Q: What does DFT-PBEsol give for tetragonal ordered Ge0.25Si0.75 (P-4m2)?
A: The elastic modulus C33 is 145.8 GPa, the elastic modulus C44 is 71.59 GPa, the ν_VRH is 0.224, the Vickers hardness predicted by an empirical model is 8.957 GPa, the aggregate compressional wave velocity VP is 7.266 km s⁻¹ and the transverse acoustic velocity vT in polycrystalline form is 4.336 km s⁻¹.